First-principles data

SnHg2Se2Te (space group No. 139); LDA; ρ_calc: 8.979 g/cm^3; mean nearest-neighbour distance: 2.806 Å; a: 4.170 Å; c: 17.14 Å; average Hg-site bond length (6 nearest neighbors): 2.917 Å
Sr2ZrSnO6 (space group C2/m), +1.5% biaxial strain in the (001) plane; rigid-ion Morse (force field); mean atomic volume: 14.0 Å3/atom
Ti3HfO8 (space group No. 3), +3% biaxial strain in the (001) plane, other dimensions held; PBEsol; calculated lowest direct bandgap: 2.568 eV
Bi2Se2Te, atomically thin sheet, +1.6% biaxial strain in its plane; CHGNet 0.3.0 (machine-learned potential) (remark: without LO-TO splitting); maximum zone-center phonon frequency (no LO-TO splitting): 99 cm-1
Ga4TeSe2S (space group No. 160), +1.2% biaxial strain in the (0001) plane; PBE+D3(BJ); m_e*: 0.10 m₀
Al2Nb3Hf3C4 (space group No. 156); PBEsol; mean atomic volume: 14.0 Å3/atom
CuAg2Co (space group No. 25), -3% biaxial strain in the (001) plane; EAM (force field); total energy per atom referenced to zero strain: 12.95 meV per atom; mean in-plane stress σ_∥ (positive = tensile): -4.760 GPa
PbGeSiN4 (space group No. 24); PET-OMAD-S (machine-learned potential); bulk elastic modulus: 145 GPa
titanium orthosilicate (TiSiO4) (space group No. 3); rigid-ion Morse (force field); bulk elastic modulus: 18 GPa
Al2NP (space group No. 187); rev-vdW-DF2; E_f: -0.06 eV per atom
Cu4O3 (space group No. 141), +2.4% biaxial strain in the (001) plane; LDA; net magnetization: 0.08 μ_B/atom
AlB2-type NbB2 (space group P6/mmm); PET-OMAD-S (machine-learned potential); mean atomic volume: 9.1 Å3/atom
Gd2Ir5B4 (space group Pbam); PBE+U; net magnetization: 1.28 μ_B/atom
CrB-type strontium monosilicide (space group No. 63); PW91; average DOS within approximately ±0.2 eV of the Fermi level: 0.377 states/eV per atom; avg. Fermi velocity v_F: 3.861 10⁵ m/s
MoNbN2 (space group P4/mmm); r2SCAN; calculated band gap E_g: 0.00 eV
WTiGe (space group No. 189), +0.5% biaxial strain in the (11-20) plane; revPBE; average DOS within approximately ±0.2 eV of the Fermi level: 0.864 states/eV per atom
Ba3CaO8 (space group No. 148); SevenNet-l3i5 (machine-learned potential); E_f: -1.78 eV per atom
W2NbTaS4Se4 (space group No. 187), -1.6% biaxial strain in the (0001) plane; PBE+D3(BJ); out-of-plane strain ε_⊥ for the (0001) orientation: 0.349 %
NaLiNb2O6 (space group R3), at 2 GPa; PBEsol; directional harmonic mean hole mass ⟨1/m_h*⟩⁻¹: 2.379 m₀
PbHgS2 (space group P-4m2); PBEsol (remark: doubtful); directional harmonic mean hole mass ⟨1/m_h*⟩⁻¹: 0.971 m₀
HfAl2BaO6 (space group No. 11); MACE-MPA-0 (machine-learned potential); mean atomic volume: 14.3 Å3/atom
zincblende indium bismuthide; PBEsol (remark: doubtful); average DOS within approximately ±0.2 eV of the Fermi level: 0.127 states/eV per atom
rocksalt calcium selenide (space group No. 225); PBE; static relative permittivity: 12.5 [experimental value: static permittivity = 7.8]
Ge8Si7C (space group Cm), at 2 GPa; LDA; average DOS within approximately ±0.4 eV of the Fermi level: 0.080 states/eV per atom